An In atom (bonded to 6 O; to 4 O without the defect; 3.00 Å from the defect) at interstitial H (charge +1; as a hydroxyl; nearest metals Zn at 2.4 Å, Zn at 2.6 Å, In at 2.7 Å, Ga at 3.0 Å and In at 3.0 Å) in InGaZnO$_{4}$ quenched into the amorphous state at 270 K ps⁻¹ was studied in r²SCAN (remark: such values missed their lab check, which had only other elements; a learned potential made the glass; includes a lasting rearrangement of the glass), where its C_Q (e²qQ/h) of ¹¹⁵In equals -236 MHz and its quadrupolar asymmetry parameter η$_{Q}$ equals 0.21.